First-principles data

gaseous Fe(iPr-amd)2 (name: bis(N,N'-diisopropylacetamidinato)iron) was studied in G0W0@ωB97X-D3(BJ)//ωB97X-D3(BJ) (remark: not checked against measurements), where its electron binding energy of occupied level 37, numbered downward from the highest with degenerate levels taken together equals 15.1 eV, its electron binding energy of occupied level 38, numbered downward from the highest with degenerate levels taken together equals 15.8 eV, its electron binding energy of occupied level 39, numbered downward from the highest with degenerate levels taken together equals 16.4 eV, its electron binding energy of occupied level 40, numbered downward from the highest with degenerate levels taken together equals 17.1 eV, its electron binding energy of occupied level 41, numbered downward from the highest with degenerate levels taken together equals 18.5 eV and its electron binding energy of occupied level 42, numbered downward from the highest with degenerate levels taken together equals 19.8 eV.